DFT results

| Crystal | Space group | Case | Theory | Calculated largest E$_{g}$ near the Fermi energy [eV] | Calculated E$_{LUMO}$ − E$_{HOMO}$ [eV] |
|---|---|---|---|---|---|
| trigonal MoS$_{3}$SeW | P3m1, trigonal | neutral antisite molybdenum on the tungsten sublattice, supercell of 24 atoms | GFN1-xTB (tight binding) | 1.391 | 1.391 |
| monoclinic As$_{3}$B$_{4}$Sb | Cm, monoclinic | - | revTPSS | 0.743 | 0.743 |